formula & system & functional & remark & segregation energy from the ninth atomic layer to the third atomic layer (negative if favourable) [eV] & segregation energy from the ninth atomic layer to the fifth atomic layer (negative if favourable) [eV] & segregation energy from the ninth atomic layer to the seventh atomic layer (negative if favourable) [eV] \\
\hline
clean AlAs(001)-c(4×4)β surface & neutral In atom on Al's site, 1.28 nm² surface cell & HSE06-D3(BJ)//r²SCAN+rVV10 & r2SCAN+rVV10 missed its lab check & -0.22 & -0.04 & -0.05 \\